We ran r2SCAN on Cu substituting for Al at the coincidence interface of Al₃Sc(111) with N-terminated wurtzite AlN(0001̄) (one solute per 1.16 nm² of interface, lattice-matched at 4:13 surface cells with a 13.9° twist, mismatch strain of 3.2% and 3.2% taken up by AlN) (remark: not checked against measurements; an idealized interface, with no sites tried inside the AlN; the conductor would break within itself first; the fracture surfaces are metastable) and found that its E_seg,FS (substitutional site in bulk Al₃Sc, solute on the Al₃Sc fracture surface, negative if favourable) is -0.14 eV.